550 °C-grown GaSb + 20% GaAs alloy (anion share 0.42, Zn dopant at 10^15.3 atoms/cm³) by VASP (PBEsol with hybrid band edges) => log₁₀(p/cm⁻³) 17.20, acceptor ionization energy 0.0130 eV, thermodynamic supersaturation -1.22 eV
CuInSe$_{2}$–CuGaSe$_{2}$ alloy (30% CuGaSe$_{2}$) doped with Zn to 10^17 cm⁻³ and grown at 350 °C at anion share 1 and copper share 1 by VASP (PBEsol) => acceptor ionization energy 0.0393 eV, thermodynamic supersaturation -0.511 eV